- PdIn [Pm-3m]: optB88-vdW density of states within about 0.4 eV of the Fermi level 0.342 states/eV per atom
- Pt6Ga8Si [R-3, #148]: HSE12s density of states within about 0.4 eV of the Fermi level 0.184 states/eV per atom
- Pd3Tl2Se2 [R-3m, #166], neutral Tl monovacancy (V_Tl) (8-fold site), 28-atom simulation cell: DFT-HSE06 density of states within about 0.4 eV of the Fermi level 0.394 states/eV per atom
- MgHf2C [R-3m, #166], substitutional B on the C site (B_C), substitution level 1/13: DFT-PBEsol density of states within about 0.4 eV of the Fermi level 0.452 states/eV per atom
- Ca2MgAg4Al3 [P-4m2], Ga substituting for Mg, 1 in 4: DFT-r2SCAN density of states within about 0.4 eV of the Fermi level 0.484 states/eV per atom
- BaFeNiP2 [C2, #5]: DFT-PBEsol density of states within about 0.4 eV of the Fermi level 0.670 states/eV per atom, largest spin moment on one atom 1.147 μB
- Cr2NbMoN4 [P3m1], C substituting for N (next to 3 Cr and 3 Nb), 1 in 16: DFT-PBEsol density of states within about 0.4 eV of the Fermi level 0.500 states/eV per atom
- NbW3Se6Te2 [P3m1, #156], neutral antisite W on the Te sublattice (W_Te) (site 2 of 2), 36-atom simulation cell: r2SCAN+rVV10 density of states within about 0.4 eV of the Fermi level 0.298 states/eV per atom
- CaAl4 [Fmmm, #69]: HISS density of states within about 0.4 eV of the Fermi level 0.266 states/eV per atom
- Zr3O [P6322, #182], substitutional Se on the O site (Se_O), substitution level 1/6: DFT-PBEsol density of states within about 0.4 eV of the Fermi level 0.714 states/eV per atom
- VSnS4 [P2/c, #13]: DFT-r2SCAN density of states within about 0.4 eV of the Fermi level 0.225 states/eV per atom, spin polarisation near the Fermi level 91.26 %, largest spin moment on one atom 1.073 μB
- ScPt6Zn [P4/mmm, #123]: BEEF-vdW density of states within about 0.4 eV of the Fermi level 0.753 states/eV per atom